DFT results

When a Si vacancy near the interface of SiO2 on Si(001) under 1.5% biaxial compression (site with 4 bonded Si neighbours, 7.7 Å into Si from interface 1) is calculated with r2SCAN (remark: one site in one model; shallow levels aren't counted), the q(E$_{F}$ = E$_{VBM}$), Si is 0.00 e and the stable defect charge at the n-type limit of the Si gap (E$_{F}$ = E$_{CBM}$) is -1 e.
We ran r2SCAN on a Si dangling bond back-bonded to three Si atoms near the interface of a Si(001)/SiO$_{2}$/HfO$_{2}$ stack (0.6 Å beneath the top (001) surface of Si in contact with SiO$_{2}$, interface 1) (remark: one site in one model; shallow levels aren't counted) and found that its q(E$_{F}$ = E$_{VBM}$), Si is 0.00 e and its stable defect charge at the n-type limit of the Si gap (E$_{F}$ = E$_{CBM}$) is -1 e.
We ran HISS on interstitial H near the Si(001)/Si$_{4}$O$_{5}$N$_{2}$ interface (bonded to 2 Si (charge +1) or 1 Si (charge -1), 2.5 Å into Si from interface 2) (remark: one site in one model; shallow levels aren't counted; its depth differs with its charge) and found that its q(E$_{F}$ = E$_{VBM}$), Si is 1 e and its stable defect charge at the n-type limit of the Si gap (E$_{F}$ = E$_{CBM}$) is -1 e.